Task: estimate the HSE result for NaO$_{2}$V (R$\bar{3}$m) (under biaxial strain of +3% in the (001) plane) (remark: not the ground state).
Answer: net spin moment 0.50 μ_B/atom

Q: What does LDA give for Al$_{2}$InN$_{3}$ (P3m1) (+3% strain along [11$\bar{2}$0], no Poisson relaxation) (remark: doubtful: it includes the strain energy of another functional's geometry)?
A: The E$_{strained}$ − E$_{unstrained}$ is 25.63 meV atom⁻¹.

Q: What does HSE give for AlN$_{2}$Y (R$\bar{3}$m)?
A: The calculated VBM–CBM gap is 1.75 eV.

Task: estimate the GGA-PBEsol result for GdYbAl2O6 (P-3m1) (at 5 GPa).
Answer: atomic volume 11.3 Å3/atom

Task: estimate the LDA result for InGaAl2O6 (Cm) (+1% biaxial strain in the (001) plane).
Answer: calculated VBM–CBM gap 1.73 eV

Task: estimate the HSE06@PBE result for Li$_{2}$NbO$_{6}$Ta (R$\bar{3}$) (under biaxial strain of +1% in the (0001) plane).
Answer: calculated VBM–CBM gap 4.79 eV

Task: estimate the GGA-PBEsol result for ZrTi2VSi4 (Pmmm).
Answer: ΔE$_{f}$ -0.53 eV/atom

Task: estimate the vdW-DF-C09 result for BaO$_{8}$P$_{2}$Sn (C2/m) (uniaxial strain ε = -3% along [010]).
Answer: E$_{strained}$ − E$_{unstrained}$ 6.484 meV atom⁻¹ and applied uniaxial stress (σ > 0 for tension) -5.038 GPa

Task: estimate the GGA-PBEsol result for Cd$_{2}$Li$_{2}$NP (R3m) (+4.5% [0001]/[11$\bar{2}$0] shear strain).
Answer: density of electronic states g(E) within roughly 0.2 eV on either side of the Fermi level 0.055 states/eV per atom, E$_{strained}$ − E$_{unstrained}$ 4.147 meV atom⁻¹ and τ 1.917 GPa

Task: estimate the LDA result for indium monosulfide (R3m) (fixed InSe cell).
Answer: lowest optical phonon frequency at Γ (imaginary shown as negative) 44.61 cm⁻¹

Task: estimate the GGA-PBEsol result for In3GaAl2Sb6 (Cm) (+1.6% biaxial strain in the (100) plane).
Answer: lattice parameter along the a axis 14.79 Å, unit cell dimension b 4.556 Å, lattice parameter c 12.85 Å, ρ 5.107 g/cc, mean distance to the closest neighbouring atom 2.713 Å and distance from gallium to the closest atom in its first coordination shell 2.659 Å

Task: estimate the MACE-MPA-0 (machine-learned potential) result for ordered TaAs$_{0.5}$P$_{0.5}$ (Imm2).
Answer: atomic volume 16.5 Å3/atom

Q: What does LDA give for CaF2-type cobalt disilicide?
A: The electronic DOS g(E$_{F}$) is 0.333 states/eV per atom, the average band velocity magnitude at E$_{F}$ is 7.705 10⁵ m/s, the Voigt–Reuss–Hill shear modulus is 77.50 GPa, the E$_{VRH}$ is 205.8 GPa, the stiffness matrix element C11 is 273.3 GPa and the stiffness matrix element C12 is 162.2 GPa.
Experimentally, it has a Young's modulus of 160 GPa, a C11 of 225 GPa (single crystal, 298 K, ultrasonic) and a C12 of 138 GPa (single crystal, 298 K, ultrasonic).

Q: What does GGA-PBEsol give for sodium orthovanadate (I$\bar{4}$2m) (under biaxial strain of +2.4% in the (001) plane)?
A: The (001) out-of-plane strain is -3.313 %.

Task: estimate the RPBE result for CoFeMnPd (P4mm).
Answer: net spin moment 0.00 μ_B/atom

Task: estimate the PBE+D3(BJ) result for BInNP (P$\bar{6}$m2).
Answer: lowest optical phonon frequency at Γ (imaginary shown as negative) -140.4 cm⁻¹